crystal  space group  case  theory  remark  result
orthorhombic Sn3GaLa4  Pmm2  Si at the Ga position (SiGa), 1 in 4  HISS  -  DOS within ~0.4 eV of EF 0.617 states/eV per atom
trigonal In2ScN3  P3m1  -  PET-MAD-S 1.6 (machine-learned potential)  -  atomic volume 15.3 Å^3/atom
HfSeTe  P-3m1  sheet, 1 layer  vdW-DF2  doubtful: it includes the strain energy of another functional's geometry  formation energy -0.96 eV/atom
cubic platinum  Fm-3m  (111) surface, 9.0 Å film  DFT (r2SCAN)  -  DOS within ~0.2 eV of EF 1.804 states/eV per atom
monoclinic Ba2P7I  P21/m  -  AM05  -  theoretical maximum gap around the Fermi energy 1.813 eV; theoretical highest occupied to lowest unoccupied eigenvalue gap 1.813 eV
orthorhombic La3SiN3O2  Fmm2  P at the O position (PO) (14-fold site), 1 in 8  DFT (r2SCAN)  -  total magnetization of the cell 1 Bohr magnetons; largest single-site spin moment (m_max) 0.109 Bohr magnetons
orthorhombic AlAu5Pd6  Immm  neutral Pd vacancy defect (VPd) (next to 2 Al, 6 Au and 5 Pd), 24-atom cell, from the pure elements  optPBE-vdW  doubtful: it includes the strain energy of another functional's geometry  formation enthalpy 0.88 eV
Sr4CuPd3  Pm  -  DFT (r2SCAN)  -  theoretical energy gap 0.00 eV